La2CoGa8 (space group P4/mmm, No. 123) by r2SCAN -> electronic DOS in a window of about ±0.4 eV centered on the Fermi energy 0.377 states/eV per atom
Co2MnGa (space group P4/mmm, No. 123), ordered P4/mmm structure with 33% unlike-atom pairs by SOGGA (remark: doubtful: it includes the strain energy of another functional's geometry) -> total energy with respect to the Fm-3m-ordered phase 82.80 meV/atom
PdSe2 (space group Pa-3), at 4 GPa by WC -> electronic DOS in a window of about ±0.4 eV centered on the Fermi energy 0.556 states/eV per atom
ordered In0.2Ga0.4Al0.4P (space group C222_1, No. 20) by HSE06 -> theoretical bandgap 2.25 eV